DFT results

NiMo3B3 (space group Cmcm), r2SCAN-optimized geometry with lattice parameters a < b < c
functional: r2SCAN + Boltzmann transport with a constant relaxation time
remark: this method missed its lab check on Hall coefficients for a constant mean free path
ordinary Hall effect (OHE) coefficient in a weak a-axis magnetic field at 295 K (negative for electrons): -2.86 ×10⁻¹⁰ m³/C
low-field ordinary Hall constant at 295 K for a field applied along the b direction (positive if hole-like): -1.87 ×10⁻¹⁰ m³/C
ordinary Hall coefficient R0 in the low-field limit (T = 295 K, H ∥ c, negative for electrons): -4.61 ×10⁻¹⁰ m³/C
ordinary RH at 295 K (low-field limit, directional average, negative if electron-like): -3.11 ×10⁻¹⁰ m³/C

the aqueous oxidation of the Si-Si bond of SiH3-SiH3 (a cluster model of silicon) by HO2⁻, 3 further explicit waters, etchant at 1 mol/L, multistep oxidation
functional: ωB97M-V/SMD//B3LYP-D4
remark: this method missed its lab check
electronic energy of the entrance-channel complex relative to the separated-reactant asymptote: -23.9 kJ mol⁻¹
electronic energy of the first transition state (Si-O bond formation) relative to the separated reactants: -23.5 kJ mol⁻¹
electronic energy of the intermediate relative to the separated reactants (with the bond whole): -31.6 kJ/mol
electronic energy of the second transition state relative to the separated reactants (Si-O forms, Si-Si breaks and O-O breaks): 5.1 kJ/mol
product complex (PC) electronic energy relative to infinitely separated reactants: -555.8 kJ mol⁻¹

free pair of neutral technetium and palladium atoms, lowest-energy state found, μ > 0 for Pd(δ+) polarity
functional: scalar-relativistic r2SCAN
permanent dipole moment (PDM) at R = 0.7 Å: -2.79 D
permanent dipole moment (PDM) at R = 0.8 Å: -2.71 D
permanent dipole moment (PDM) at R = 0.9 Å: -2.93 D
permanent dipole moment (PDM) at R = 1 Å: -3.08 D
permanent dipole moment (PDM) at R = 1.1 Å: 0.12 D
permanent dipole moment (PDM) at R = 1.2 Å: 0.00 D

bare Ru(0001) surface, reaction Hf(OtBu)4 → Hf(OtBu)3* + OtBu* (Hf(OtBu)4 = tetrakis(tert-butoxo)hafnium) at a full inhibitor layer of butylphosphonic acid (bound by BuPO3H2 → PC4H10O3* + ½ H2; 5.7 per nm²), less one molecule per cell,, supercell area 1.57 nm², p_gas = 10 Pa
functional: transition-state theory on r2SCAN+rVV10
remark: not checked against measurements; a surface atom is drawn up, over an unknown barrier; from a constrained structure, not a true saddle; the final products' energy is unknown; the reference layer relaxed to a lower form; with estimated vibrations
common logarithm of the net per-site reaction rate in s⁻¹ at 150 °C, competition from other reactions ignored: -86.1
common logarithm of the net per-site reaction rate in s⁻¹ at 250 °C, competition from other reactions ignored: -70.7
common logarithm of the net per-site reaction rate in s⁻¹ at 350 °C, competition from other reactions ignored: -60.2

Cu2O(100) with 5.6 bridging OH per nm² (a model of copper's native oxide), reaction CoCp(CO)2 → C7H4CoO2* + H* (by C-H scission; CoCp(CO)2 = dicarbonyl(cyclopentadienyl)cobalt), 1.43 nm² cell
functional: HSE06-D3(BJ)//r2SCAN+rVV10
remark: r2SCAN+rVV10 missed its lab check on barriers
activation energy from the adsorbed state: 1.39 eV
saddle-point energy relative to the isolated reactants: 0.53 eV

diamond cubic elemental silicon, antimony substitutional next to the carbon interstitial (Sb_Si–C_i), charge +2, spin 1/2, about Cs symmetry, nucleus: Si with 4 Si at 2.34 to 2.36 Å, 3.25 Å from the atom with the most spin, mean of 2 alike
functional: r2SCAN on HSE06 geometries
remark: the isotropic part lacks core polarization
²⁹Si Fermi contact term: -25.3 MHz
silicon-29 dipolar hyperfine coupling constant (A∥ − A_iso)/2: -5.35 MHz

transition state of the gas-phase abstraction Ru(C2H5)Cp(CO)2 + NH2 → Ru(C2H4)Cp(CO)2 + NH3, doublet-state reaction
functional: ωB97X-D3(BJ)
interatomic distance R(C-H) of the cleaving bond: 1.27 Å
Mayer bond order (MBO) of the C–H bond being broken: 0.62
d(N–H) of the forming bond: 1.35 Å
forming-bond N-H Mayer BO: 0.46

anion dissociation (RuClBr3⁻ → RuBr3⁻ + Cl, gas phase)
functional: ωB97M-V//ωB97X-D3(BJ)
remark: not checked against measurements; a ground state's spin is unsure
0 K dissociation energy: 2.61 eV